Relaxed structures from a DFT study of interstitial Mn at the Frank partial of interstitial type in Si (Fd-3m)

They can include metastable forms and reference structures, such as a clean host or a free molecule. Learned potentials proposed many of the starting structures, and made any amorphous part.

The defect in the dipole's cell (MnSi624, charge +1, net moment 4 μB), relaxed in r2SCAN:
625
Lattice="20.0514 -20.3168 -0.0005 20.2121 20.3168 -0.0013 0 0 15.3992" pbc="T T T"
Si 25.355 -12.398 0.018
Si 18.646 -9.759 0.018
Si 14.117 -9.16 0.005
Si 20.894 -9.014 0.037
Si 14.133 -6.768 0.043
Si 25.556 6.796 0.031
Si 18.795 9.02 0.036
Si 25.575 9.188 -0.001
Si 21.043 9.771 0.015
Si 14.335 12.395 0.015
Si 25.367 -10.057 0.054
Si 27.652 -9.532 0.096
Si 27.646 -7.153 0.107
Si 20.915 -6.663 0.074
Si 29.914 -6.587 0.11
Si 23.193 -5.981 0.093
Si 16.367 -5.897 0.066
Si 29.928 -4.2 0.139
Si 23.231 -3.605 0.129
Si 16.38 -3.517 0.116
Si 11.798 -2.809 0.12
Si 18.659 -2.738 0.124
Si 21.029 2.749 0.12
Si 27.89 2.807 0.11
Si 23.304 3.532 0.105
Si 16.45 3.603 0.135
Si 23.324 5.913 0.061
Si 16.493 5.979 0.096
Si 9.776 6.559 0.129
Si 18.771 6.669 0.075
Si 12.04 7.139 0.115
Si 12.037 9.52 0.096
Si 14.32 10.052 0.054
Si 25.516 -2.907 0.151
Si 18.709 -0.367 0.187
Si 20.984 0.377 0.183
Si 14.164 2.894 0.164
Si 9.757 4.163 0.175
Si 25.493 -0.483 0.253
Si 14.174 0.473 0.277
Si 11.914 -0.294 0.425
Si 27.745 0.271 0.375
Si 8.3 -1.337 1.474
Si 31.327 1.332 1.458
Si 6.012 -1.135 1.599
Si 33.63 1.162 1.639
Si 35.831 -1.94 1.745
Si 33.715 -1.104 1.673
Si 5.953 1.126 1.657
Si 3.843 1.955 1.742
Si 37.816 1.981 1.735
Si 22.086 18.348 1.735
Si 19.749 -19.148 1.753
Si 17.564 -15.995 1.84
Si 6.383 -4.764 1.842
Si 8.502 -3.632 1.841
Si 31.202 3.687 1.849
Si 33.332 4.794 1.85
Si 22.128 16.007 1.836
Si 19.938 19.158 1.755
Si 24.117 -16.062 1.871
Si 19.757 -15.204 1.858
Si 26.441 -13.254 1.943
Si 13.085 -13.194 1.868
Si 19.751 -12.875 1.899
Si 15.27 -12.225 1.891
Si 21.985 -12.151 1.92
Si 15.274 -9.867 1.927
Si 10.809 -9.562 1.89
Si 17.503 -9.015 1.947
Si 10.854 -7.184 1.888
Si 33.329 -4.743 1.886
Si 35.62 -4.244 1.867
Si 6.362 4.738 1.898
Si 28.827 7.235 1.867
Si 22.191 9.032 1.943
Si 28.881 9.614 1.886
Si 24.418 9.891 1.922
Si 17.703 12.154 1.917
Si 24.428 12.249 1.886
Si 19.936 12.883 1.896
Si 13.248 13.249 1.938
Si 26.61 13.227 1.866
Si 19.934 15.215 1.854
Si 28.737 -10.446 2.026
Si 22.001 -9.818 1.959
Si 24.275 -9.199 1.982
Si 30.997 -7.504 2.029
Si 24.288 -6.841 2.014
Si 17.517 -6.654 1.987
Si 26.565 -6.24 2.037
Si 12.977 -6.025 1.971
Si 19.78 -5.882 2.004
Si 12.966 -3.59 2.035
Si 19.81 -3.518 2.044
Si 15.227 -2.734 2.048
Si 24.453 2.748 2.036
Si 19.88 3.53 2.043
Si 26.702 3.626 1.995
Si 19.912 5.893 2.003
Si 26.709 6.062 1.962
Si 13.107 6.205 2.043
Si 22.174 6.67 1.982
Si 15.386 6.825 2.018
Si 8.693 7.492 2.038
Si 15.408 9.188 1.982
Si 17.682 9.818 1.958
Si 10.953 10.436 2.024
Si 26.586 -3.846 2.064
Si 28.861 -3.257 2.086
Si 22.099 -2.79 2.059
Si 22.125 -0.413 2.116
Si 17.57 0.422 2.119
Si 17.593 2.798 2.063
Si 10.791 3.156 2.135
Si 13.069 3.799 2.08
Si 15.303 -0.339 2.174
Si 24.393 0.349 2.16
Si 28.764 -0.853 2.3
Si 10.877 0.719 2.425
Si 30.793 -0.149 3.217
Si 8.826 -0.068 3.336
Si 5.034 -1.925 3.546
Si 32.568 -1.628 3.616
Si 36.816 1.171 3.648
Si 7.152 1.596 3.577
Si 34.665 1.956 3.553
Si 20.759 -18.343 3.684
Si 2.878 -1.159 3.65
Si 36.838 -1.143 3.668
Si 2.845 1.154 3.666
Mn 30.138 2.059 3.662
Si 18.925 18.354 3.683
Si 20.832 -16.001 3.778
Si 23.049 -15.264 3.799
Si 16.481 -15.22 3.774
Si 23.077 -12.951 3.842
Si 16.435 -12.899 3.813
Si 18.648 -12.095 3.829
Si 11.964 -10.192 3.821
Si 9.705 -6.535 3.804
Si 5.179 -4.214 3.757
Si 9.725 -4.146 3.789
Si 32.248 -3.909 3.815
Si 7.444 3.88 3.82
Si 34.525 4.243 3.767
Si 29.995 4.382 3.845
Si 29.996 6.717 3.809
Si 32.163 7.771 3.803
Si 27.735 10.258 3.817
Si 21.048 12.112 3.824
Si 27.782 12.621 3.796
Si 23.26 12.921 3.807
Si 16.612 12.958 3.838
Si 23.224 15.242 3.766
Si 16.641 15.273 3.794
Si 18.857 16.011 3.775
Si 25.357 -12.397 3.869
Si 25.369 -10.055 3.905
Si 18.649 -9.755 3.869
Si 27.654 -9.529 3.948
Si 14.127 -9.145 3.856
Si 20.898 -9.01 3.888
Si 14.136 -6.758 3.893
Si 20.92 -6.658 3.926
Si 23.2 -5.975 3.944
Si 16.371 -5.892 3.916
Si 27.825 2.861 3.943
Si 23.323 5.913 3.911
Si 16.493 5.979 3.946
Si 18.771 6.669 3.924
Si 25.555 6.792 3.887
Si 18.795 9.02 3.886
Si 25.576 9.185 3.851
Si 12.036 9.52 3.947
Si 21.043 9.771 3.865
Si 14.32 10.053 3.904
Si 14.334 12.396 3.866
Si 27.648 -7.149 3.961
Si 29.914 -6.574 3.97
Si 29.93 -4.18 4.003
Si 23.241 -3.597 3.981
Si 16.382 -3.514 3.966
Si 25.533 -2.897 4.001
Si 11.798 -2.809 3.97
Si 18.66 -2.736 3.974
Si 18.711 -0.365 4.036
Si 20.987 0.378 4.033
Si 21.033 2.75 3.972
Si 14.164 2.894 4.014
Si 23.309 3.533 3.959
Si 16.45 3.604 3.986
Si 9.757 4.163 4.025
Si 9.776 6.559 3.979
Si 12.04 7.139 3.965
Si 25.54 -0.468 4.103
Si 14.174 0.473 4.127
Si 27.853 0.228 4.217
Si 11.913 -0.294 4.275
Si 8.298 -1.337 5.323
Si 6.01 -1.136 5.449
Si 33.739 -1.105 5.545
Si 5.952 1.125 5.507
Si 33.772 1.159 5.485
Si 31.516 1.404 5.472
Si 19.748 -19.147 5.604
Si 35.847 -1.948 5.597
Si 3.842 1.955 5.592
Si 37.815 1.983 5.589
Si 22.085 18.349 5.584
Si 19.938 19.158 5.604
Si 24.118 -16.063 5.721
Si 17.567 -15.992 5.694
Si 19.761 -15.202 5.709
Si 13.095 -13.181 5.732
Si 15.277 -12.216 5.745
Si 10.809 -9.56 5.748
Si 10.854 -7.183 5.741
Si 6.383 -4.764 5.691
Si 33.331 -4.744 5.749
Si 35.624 -4.249 5.719
Si 8.502 -3.632 5.691
Si 6.362 4.737 5.748
Si 33.339 4.815 5.701
Si 28.88 9.621 5.749
Si 24.428 12.249 5.736
Si 19.937 12.883 5.746
Si 26.61 13.228 5.717
Si 19.934 15.214 5.704
Si 22.128 16.007 5.686
Si 26.441 -13.254 5.793
Si 19.756 -12.87 5.75
Si 21.99 -12.144 5.77
Si 15.277 -9.86 5.78
Si 22.01 -9.809 5.81
Si 24.285 -9.184 5.832
Si 17.505 -9.011 5.798
Si 17.519 -6.651 5.838
Si 12.977 -6.024 5.823
Si 31.222 3.711 5.753
Si 26.713 6.054 5.814
Si 22.174 6.67 5.834
Si 28.823 7.245 5.764
Si 22.192 9.032 5.793
Si 15.408 9.189 5.832
Si 17.682 9.819 5.808
Si 24.419 9.891 5.773
Si 17.703 12.154 5.766
Si 13.25 13.248 5.794
Si 28.738 -10.446 5.877
Si 30.998 -7.502 5.882
Si 24.306 -6.821 5.866
Si 26.587 -6.206 5.888
Si 19.781 -5.879 5.855
Si 26.625 -3.797 5.92
Si 12.966 -3.589 5.885
Si 19.812 -3.516 5.894
Si 22.101 -2.788 5.909
Si 15.227 -2.734 5.898
Si 24.46 2.747 5.891
Si 17.593 2.798 5.913
Si 19.881 3.53 5.893
Si 26.717 3.611 5.897
Si 13.069 3.799 5.93
Si 19.913 5.893 5.852
Si 13.107 6.205 5.893
Si 15.386 6.825 5.868
Si 8.693 7.492 5.889
Si 10.953 10.437 5.875
Si 28.908 -3.168 5.969
Si 22.135 -0.412 5.959
Si 15.304 -0.339 6.024
Si 24.408 0.35 6.006
Si 17.571 0.423 5.969
Si 10.791 3.156 5.984
Si 28.836 -0.73 6.257
Si 10.875 0.719 6.275
Si 8.824 -0.068 7.186
Si 30.861 0.067 7.227
Si 5.033 -1.926 7.397
Si 7.15 1.596 7.428
Si 34.697 1.953 7.443
Si 20.759 -18.342 7.535
Si 32.54 -1.588 7.46
Si 2.877 -1.159 7.501
Si 36.846 -1.144 7.523
Si 2.844 1.154 7.516
Si 36.84 1.17 7.519
Si 18.931 18.352 7.535
Si 20.833 -16 7.63
Si 23.05 -15.263 7.649
Si 16.478 -15.22 7.626
Si 5.179 -4.215 7.608
Si 9.725 -4.144 7.64
Si 34.523 4.241 7.621
Si 27.78 12.626 7.649
Si 23.224 15.242 7.616
Si 16.644 15.27 7.647
Si 18.859 16.01 7.625
Si 16.438 -12.899 7.666
Si 23.079 -12.949 7.692
Si 25.358 -12.394 7.719
Si 18.649 -12.094 7.68
Si 11.955 -10.22 7.673
Si 18.651 -9.754 7.72
Si 14.117 -9.157 7.707
Si 20.899 -9.008 7.738
Si 14.133 -6.766 7.744
Si 9.704 -6.533 7.656
Si 32.248 -3.878 7.667
Si 7.444 3.88 7.67
Si 29.945 4.198 7.663
Si 29.983 6.582 7.669
Si 25.559 6.791 7.74
Si 32.123 7.734 7.656
Si 18.796 9.02 7.736
Si 25.577 9.185 7.701
Si 21.044 9.771 7.716
Si 27.732 10.265 7.676
Si 21.048 12.111 7.675
Si 14.335 12.395 7.719
Si 23.26 12.92 7.658
Si 16.613 12.956 7.689
Si 25.372 -10.051 7.755
Si 27.656 -9.523 7.797
Si 27.653 -7.141 7.811
Si 20.922 -6.657 7.776
Si 29.918 -6.565 7.821
Si 23.201 -5.971 7.794
Si 16.368 -5.895 7.767
Si 23.243 -3.596 7.831
Si 16.381 -3.516 7.815
Si 11.797 -2.809 7.82
Si 18.66 -2.737 7.823
Si 21.033 2.749 7.821
Si 27.898 2.823 7.817
Si 23.31 3.532 7.812
Si 16.45 3.604 7.835
Si 23.325 5.913 7.761
Si 16.493 5.979 7.796
Si 9.776 6.558 7.829
Si 18.772 6.669 7.774
Si 12.04 7.139 7.815
Si 12.037 9.52 7.797
Si 14.32 10.052 7.756
Si 29.938 -4.169 7.863
Si 25.531 -2.889 7.854
Si 18.713 -0.366 7.883
Si 20.991 0.377 7.878
Si 14.164 2.894 7.863
Si 9.757 4.162 7.875
Si 25.522 -0.466 7.963
Si 14.174 0.473 7.976
Si 11.913 -0.294 8.124
Si 27.784 0.299 8.099
Si 8.297 -1.337 9.174
Si 31.391 1.36 9.19
Si 6.009 -1.135 9.299
Si 33.679 1.149 9.318
Si 35.849 -1.948 9.448
Si 33.743 -1.112 9.384
Si 5.949 1.126 9.358
Si 3.839 1.955 9.444
Si 22.086 18.348 9.436
Si 19.759 -19.148 9.463
Si 17.567 -15.992 9.545
Si 6.383 -4.763 9.543
Si 8.501 -3.632 9.542
Si 37.83 1.984 9.453
Si 31.187 3.658 9.546
Si 33.306 4.791 9.547
Si 22.129 16.007 9.536
Si 19.939 19.158 9.457
Si 24.118 -16.062 9.571
Si 19.76 -15.201 9.559
Si 26.441 -13.253 9.643
Si 13.082 -13.2 9.574
Si 19.757 -12.87 9.601
Si 15.266 -12.226 9.592
Si 21.991 -12.143 9.62
Si 15.273 -9.869 9.628
Si 10.806 -9.565 9.596
Si 17.502 -9.015 9.647
Si 10.854 -7.188 9.59
Si 33.331 -4.735 9.595
Si 35.625 -4.248 9.569
Si 6.362 4.738 9.598
Si 28.83 7.229 9.598
Si 22.192 9.031 9.644
Si 28.882 9.606 9.596
Si 24.419 9.89 9.624
Si 17.703 12.153 9.617
Si 24.428 12.248 9.587
Si 19.937 12.883 9.596
Si 26.609 13.229 9.57
Si 13.25 13.256 9.642
Si 19.935 15.214 9.555
Si 28.739 -10.444 9.725
Si 22.01 -9.809 9.66
Si 24.285 -9.184 9.682
Si 31 -7.499 9.731
Si 24.306 -6.82 9.715
Si 17.517 -6.654 9.687
Si 26.586 -6.205 9.738
Si 12.976 -6.027 9.672
Si 19.78 -5.881 9.703
Si 12.965 -3.591 9.735
Si 19.811 -3.518 9.743
Si 15.226 -2.735 9.747
Si 24.465 2.747 9.742
Si 19.881 3.529 9.743
Si 26.724 3.61 9.728
Si 19.914 5.893 9.702
Si 26.717 6.05 9.667
Si 13.107 6.204 9.742
Si 22.176 6.669 9.684
Si 15.386 6.825 9.718
Si 8.693 7.494 9.738
Si 15.408 9.188 9.682
Si 17.682 9.818 9.658
Si 10.954 10.439 9.724
Si 26.622 -3.797 9.769
Si 28.9 -3.156 9.818
Si 22.099 -2.789 9.758
Si 22.124 -0.412 9.812
Si 17.571 0.422 9.816
Si 17.594 2.798 9.762
Si 10.791 3.155 9.834
Si 13.069 3.798 9.779
Si 15.304 -0.34 9.872
Si 24.39 0.351 9.86
Si 28.817 -0.715 10.103
Si 10.877 0.718 10.124
Si 8.826 -0.067 11.035
Si 30.858 0.078 11.038
Si 5.032 -1.924 11.247
Si 32.53 -1.586 11.294
Si 7.152 1.596 11.276
Si 34.653 1.943 11.264
Si 20.759 -18.343 11.395
Si 2.877 -1.158 11.352
Si 36.841 -1.143 11.374
Si 2.844 1.154 11.372
Si 36.807 1.17 11.356
Si 18.927 18.353 11.387
Si 20.833 -16.001 11.479
Si 23.049 -15.263 11.499
Si 16.466 -15.225 11.473
Si 23.078 -12.95 11.542
Si 16.431 -12.903 11.512
Si 18.644 -12.097 11.528
Si 11.954 -10.226 11.52
Si 9.704 -6.536 11.505
Si 5.178 -4.212 11.458
Si 9.726 -4.146 11.489
Si 32.245 -3.875 11.515
Si 7.444 3.88 11.519
Si 29.96 4.172 11.492
Si 34.51 4.233 11.462
Si 29.987 6.563 11.505
Si 32.12 7.726 11.499
Si 27.736 10.255 11.522
Si 21.048 12.111 11.525
Si 27.782 12.619 11.499
Si 23.259 12.921 11.507
Si 16.613 12.957 11.54
Si 23.224 15.243 11.466
Si 16.642 15.271 11.497
Si 18.858 16.011 11.475
Si 25.357 -12.395 11.568
Si 25.371 -10.052 11.604
Si 18.648 -9.757 11.568
Si 27.655 -9.525 11.646
Si 14.115 -9.161 11.555
Si 20.896 -9.01 11.587
Si 14.132 -6.769 11.593
Si 20.919 -6.66 11.625
Si 23.198 -5.974 11.642
Si 16.366 -5.897 11.615
Si 23.326 5.911 11.612
Si 16.493 5.978 11.645
Si 18.771 6.669 11.624
Si 25.559 6.788 11.589
Si 18.795 9.02 11.586
Si 25.578 9.181 11.552
Si 12.038 9.518 11.644
Si 21.043 9.771 11.565
Si 14.32 10.054 11.605
Si 14.334 12.398 11.568
Si 27.651 -7.144 11.658
Si 29.915 -6.565 11.668
Si 29.934 -4.168 11.706
Si 23.239 -3.598 11.68
Si 16.379 -3.518 11.665
Si 25.525 -2.891 11.702
Si 11.798 -2.81 11.67
Si 18.657 -2.739 11.672
Si 18.707 -0.367 11.734
Si 20.981 0.377 11.729
Si 21.033 2.749 11.671
Si 27.894 2.824 11.66
Si 14.163 2.893 11.713
Si 23.311 3.531 11.66
Si 16.449 3.603 11.684
Si 9.757 4.162 11.724
Si 9.776 6.558 11.678
Si 12.04 7.138 11.663
Si 25.513 -0.469 11.811
Si 14.175 0.473 11.826
Si 27.77 0.302 11.945
Si 11.914 -0.294 11.974
Si 8.299 -1.337 13.022
Si 31.382 1.36 13.013
Si 6.011 -1.135 13.149
Si 33.724 -1.112 13.227
Si 5.956 1.126 13.208
Si 33.668 1.15 13.165
Si 19.735 -19.147 13.311
Si 35.835 -1.946 13.297
Si 3.847 1.955 13.293
Si 37.797 1.98 13.298
Si 22.084 18.349 13.287
Si 19.937 19.158 13.308
Si 24.118 -16.062 13.421
Si 17.561 -15.995 13.39
Si 19.756 -15.204 13.407
Si 13.081 -13.202 13.419
Si 19.753 -12.873 13.449
Si 15.264 -12.227 13.44
Si 10.807 -9.57 13.443
Si 10.854 -7.191 13.439
Si 6.383 -4.762 13.391
Si 33.326 -4.733 13.444
Si 35.621 -4.248 13.418
Si 8.502 -3.631 13.39
Si 31.188 3.653 13.392
Si 6.362 4.737 13.447
Si 33.305 4.789 13.394
Si 28.838 7.211 13.44
Si 28.886 9.593 13.444
Si 24.427 12.249 13.435
Si 19.937 12.883 13.446
Si 26.608 13.23 13.416
Si 19.934 15.214 13.404
Si 22.128 16.008 13.386
Si 26.441 -13.255 13.492
Si 21.988 -12.146 13.469
Si 15.271 -9.871 13.476
Si 22.007 -9.812 13.508
Si 24.282 -9.188 13.531
Si 17.5 -9.017 13.496
Si 17.515 -6.656 13.536
Si 12.976 -6.028 13.521
Si 26.718 6.045 13.517
Si 22.174 6.67 13.532
Si 22.191 9.032 13.493
Si 15.408 9.188 13.531
Si 17.682 9.818 13.508
Si 24.417 9.892 13.47
Si 17.703 12.154 13.468
Si 13.248 13.256 13.491
Si 28.738 -10.447 13.574
Si 30.999 -7.508 13.573
Si 24.301 -6.825 13.564
Si 26.582 -6.213 13.586
Si 19.777 -5.884 13.552
Si 26.614 -3.806 13.616
Si 12.966 -3.592 13.584
Si 19.807 -3.52 13.592
Si 22.094 -2.792 13.607
Si 15.226 -2.735 13.597
Si 24.464 2.744 13.591
Si 17.592 2.797 13.612
Si 19.879 3.529 13.591
Si 26.725 3.604 13.575
Si 13.069 3.799 13.629
Si 19.913 5.893 13.552
Si 13.107 6.205 13.592
Si 15.386 6.825 13.567
Si 8.693 7.492 13.587
Si 10.954 10.433 13.571
Si 28.893 -3.17 13.66
Si 22.115 -0.415 13.661
Si 15.303 -0.34 13.723
Si 24.378 0.346 13.705
Si 17.57 0.421 13.668
Si 10.791 3.155 13.684
Si 28.798 -0.729 13.931
Si 10.877 0.719 13.974
Si 8.827 -0.069 14.885
Si 30.833 0.074 14.854
Si 5.034 -1.925 15.096
Si 32.513 -1.582 15.143
Si 7.155 1.596 15.127
Si 34.622 1.938 15.126
Si 20.76 -18.343 15.233
Si 2.879 -1.159 15.201
Si 36.835 -1.143 15.219
Si 2.845 1.154 15.215
Si 36.784 1.17 15.214
Si 18.923 18.354 15.236
Si 20.831 -16.002 15.327
Si 23.048 -15.265 15.348
Si 16.47 -15.226 15.321
Si 5.179 -4.214 15.307
Si 9.725 -4.145 15.338
Si 29.958 4.155 15.343
Si 34.513 4.232 15.305
Si 32.124 7.727 15.346
Si 27.781 12.624 15.343
Si 23.224 15.242 15.316
Si 16.641 15.273 15.346
Si 18.857 16.011 15.325
Si 23.076 -12.952 15.391
Si 16.43 -12.904 15.36
Si 18.643 -12.099 15.377
Si 11.955 -10.225 15.368
Si 9.705 -6.534 15.352
Si 32.237 -3.876 15.365
Si 7.445 3.881 15.369
Si 29.995 6.556 15.354
Si 27.733 10.261 15.361
Si 21.048 12.112 15.374
Si 23.26 12.921 15.357
Si 16.612 12.958 15.39
